Simulation summary

VCrAsO$_{6}$ (space group P4$_{2}$nm, #102)
functional: r2SCAN+U
mean force-constant self-term for Cr: 381 N/m
mean force-constant self-term for V: 370 N/m
mean force-constant self-term for As: 479 N/m
mean force-constant self-term for O: 269 N/m

PrSF (space group P4/nmm, #129)
functional: r2SCAN meta-GGA
mean force-constant self-term for Pr: 156 N/m
mean force-constant self-term for S: 113 N/m
mean force-constant self-term for F: 80 N/m

Mg$_{2}$BaSi$_{2}$ (space group I4/mmm, #139)
functional: r2SCAN meta-GGA
mean force-constant self-term for Ba: 66 N/m
mean force-constant self-term for Mg: 75 N/m
mean force-constant self-term for Si: 94 N/m

Sc$_{4}$Te$_{5}$S (space group C2/m, #12)
functional: r2SCAN+rVV10
mean force-constant self-term for Sc: 95 N/m
mean force-constant self-term for Te: 95 N/m
mean force-constant self-term for S: 76 N/m

brown phase CuNd₂BaO₅
functional: r2SCAN meta-GGA
mean force-constant self-term for Ba: 85 N/m
mean force-constant self-term for Nd: 224 N/m
mean force-constant self-term for Cu: 250 N/m
mean force-constant self-term for O: 141 N/m

AlGa$_{3}$P$_{4}$ (space group I-42m, #121)
functional: r2SCAN meta-GGA
mean force-constant self-term for Ga: 170 N/m
mean force-constant self-term for Al: 186 N/m
mean force-constant self-term for P: 204 N/m

perovskite GaPrO$_{3}$
functional: r2SCAN meta-GGA
mean force-constant self-term for Pr: 208 N/m
mean force-constant self-term for Ga: 276 N/m
mean force-constant self-term for O: 182 N/m

CoFe$_{7}$ (space group Im-3m, #229)
functional: r2SCAN meta-GGA
mean force-constant self-term for Fe: 179 N/m
mean force-constant self-term for Co: 182 N/m

Al$_{2}$BaSi$_{2}$O$_{8}$ (space group P2$_{1}$/c, #14)
functional: r2SCAN meta-GGA
mean force-constant self-term for Ba: 88 N/m
mean force-constant self-term for Al: 476 N/m
mean force-constant self-term for Si: 769 N/m
mean force-constant self-term for O: 341 N/m

MnLu$_{2}$Se$_{4}$ spinel
functional: r2SCAN+rVV10
mean force-constant self-term for Lu: 131 N/m
mean force-constant self-term for Mn: 90 N/m
mean force-constant self-term for Se: 109 N/m

Al$_{3}$LiCs$_{2}$F$_{12}$ (space group R-3m, #166)
functional: r2SCAN meta-GGA
mean force-constant self-term for Cs: 31 N/m
mean force-constant self-term for Li: 43 N/m
mean force-constant self-term for Al: 402 N/m
mean force-constant self-term for F: 154 N/m

Fe$_{2}$CsSe$_{3}$ (space group Cmcm, #63)
functional: r2SCAN+rVV10
mean force-constant self-term for Cs: 27 N/m
mean force-constant self-term for Fe: 164 N/m
mean force-constant self-term for Se: 117 N/m

CdCs$_{2}$Te$_{2}$ (space group Ibam, #72)
functional: r2SCAN+rVV10
mean force-constant self-term for Cs: 23 N/m
mean force-constant self-term for Cd: 73 N/m
mean force-constant self-term for Te: 60 N/m

MnBiS$_{2}$Cl (space group Pnma, #62)
functional: r2SCAN meta-GGA
mean force-constant self-term for Bi: 113 N/m
mean force-constant self-term for Mn: 66 N/m
mean force-constant self-term for S: 107 N/m
mean force-constant self-term for Cl: 47 N/m

SnMn$_{5}$O$_{12}$ (space group C2/m, #12)
functional: r2SCAN+U+rVV10
mean force-constant self-term for Mn: 444 N/m
mean force-constant self-term for Sn: 456 N/m
mean force-constant self-term for O: 242 N/m

Sn$_{2}$PaNa$_{3}$S$_{6}$ (space group C2/m, #12)
functional: r2SCAN meta-GGA
mean force-constant self-term for Na: 27 N/m
mean force-constant self-term for Pa: 251 N/m
mean force-constant self-term for Sn: 58 N/m
mean force-constant self-term for S: 76 N/m

BiLaO$_{2}$Te (space group I4mm, #107)
functional: r2SCAN meta-GGA
mean force-constant self-term for La: 166 N/m
mean force-constant self-term for Bi: 125 N/m
mean force-constant self-term for O: 119 N/m
mean force-constant self-term for Te: 60 N/m

RhYTe (space group F-43m, #216)
functional: r2SCAN meta-GGA
mean force-constant self-term for Y: 142 N/m
mean force-constant self-term for Rh: 96 N/m
mean force-constant self-term for Te: 129 N/m

Co$_{2}$AsO$_{4}$Cl (space group P2$_{1}$/m, #11)
functional: r2SCAN+U
mean force-constant self-term for Co: 160 N/m
mean force-constant self-term for As: 760 N/m
mean force-constant self-term for O: 262 N/m
mean force-constant self-term for Cl: 87 N/m

Cd$_{2}$Ca (space group Imma, #74)
functional: r2SCAN meta-GGA
mean force-constant self-term for Ca: 43 N/m
mean force-constant self-term for Cd: 59 N/m

Ho$_{2}$BaO$_{4}$ (space group Pnma, #62)
functional: r2SCAN meta-GGA
mean force-constant self-term for Ba: 124 N/m
mean force-constant self-term for Ho: 233 N/m
mean force-constant self-term for O: 139 N/m

MoZrBa$_{2}$O$_{6}$ (space group I4/mmm, #139)
functional: r2SCAN+U
mean force-constant self-term for Ba: 99 N/m
mean force-constant self-term for Zr: 347 N/m
mean force-constant self-term for Mo: 419 N/m
mean force-constant self-term for O: 165 N/m

Cd$_{5}$Te$_{4}$S (space group R3m, #160)
functional: r2SCAN+rVV10
mean force-constant self-term for Cd: 80 N/m
mean force-constant self-term for Te: 111 N/m
mean force-constant self-term for S: 88 N/m

CaP$_{6}$N$_{12}$H$_{4}$ (space group Cmce, #64)
functional: r2SCAN meta-GGA
mean force-constant self-term for Ca: 98 N/m
mean force-constant self-term for P: 812 N/m
mean force-constant self-term for N: 515 N/m
mean force-constant self-term for H: 251 N/m

Ca$_{4}$HoO$_{10}$B$_{3}$ (space group Cm, #8)
functional: r2SCAN meta-GGA
mean force-constant self-term for Ca: 144 N/m
mean force-constant self-term for Ho: 229 N/m
mean force-constant self-term for B: 627 N/m
mean force-constant self-term for O: 292 N/m

GdRbSe$_{2}$ (space group R-3m, #166)
functional: r2SCAN+rVV10
mean force-constant self-term for Rb: 36 N/m
mean force-constant self-term for Gd: 116 N/m
mean force-constant self-term for Se: 83 N/m

CdMgSi$_{2}$P$_{4}$ (space group I-4, #82)
functional: r2SCAN meta-GGA
mean force-constant self-term for Mg: 103 N/m
mean force-constant self-term for Cd: 95 N/m
mean force-constant self-term for Si: 239 N/m
mean force-constant self-term for P: 191 N/m

AlAgS$_{2}$ (space group R-3m, #166)
functional: r2SCAN meta-GGA
mean force-constant self-term for Ag: 85 N/m
mean force-constant self-term for Al: 149 N/m
mean force-constant self-term for S: 168 N/m

MgBeSe2 (space group I-42d)
functional: r2SCAN meta-GGA
mean force-constant self-term for Mg: 103 N/m
mean force-constant self-term for Be: 106 N/m
mean force-constant self-term for Se: 136 N/m

ZnS$_{2}$O$_{6}$F$_{2}$ (space group P-3, #147)
functional: r2SCAN+rVV10
mean force-constant self-term for Zn: 142 N/m
mean force-constant self-term for S: 1311 N/m
mean force-constant self-term for O: 411 N/m
mean force-constant self-term for F: 227 N/m

IrMnTiSi (space group F-43m, #216)
functional: r2SCAN meta-GGA
mean force-constant self-term for Ti: 255 N/m
mean force-constant self-term for Mn: 217 N/m
mean force-constant self-term for Ir: 284 N/m
mean force-constant self-term for Si: 163 N/m

Cd2ZnS3 (space group Imm2)
functional: r2SCAN meta-GGA
mean force-constant self-term for Cd: 98 N/m
mean force-constant self-term for Zn: 100 N/m
mean force-constant self-term for S: 133 N/m